compound	system	functional	remark	change in the mean O 1s − In 3d binding energy difference relative to crystalline In2O3 [eV]	change in the mean O 1s − Zn 2p binding energy difference relative to crystalline ZnO [eV]
amorphous indium zinc oxide with an atomic In:Zn ratio of 1:2	defect-free, quenched sample 7	r2SCAN ΔSCF	such values missed their lab check; a learned potential made the glass	0.09	-0.54